DFT results

Within r²SCAN+U, the nickel manganese fluoride NiMnF₄ (space group C2/m) (remark: the magnetic order is undecided) is found to have a net magnetic moment μ of 0.50 Bohr magnetons per atom.

the cesium copper selenide Cs₃Cu₃Se₄ (space group Immm) was studied in DFT-r2SCAN, where its net magnetic moment μ equals 0.04 Bohr magnetons per atom.

the barium strontium mercury oxide BaSrHg₂O₄ (space group Pnnm) was studied in DFT-r2SCAN, where its net magnetic moment μ equals 0.00 Bohr magnetons per atom.

LaRh3Si2 (space group Imma) was studied in DFT-r2SCAN, where its net magnetic moment μ equals 0.00 Bohr magnetons per atom.